With DFT-r2SCAN, we obtain for the (11-20) face of CuPt-ordered Ga0.5Al0.5As (film 8.0 angstroms in thickness) a mean distance to the nearest neighbour of 2.432 Å, a distance between the film's outermost nuclei of 6.508 Å and a shortest distance between two atoms of 2.419 Å.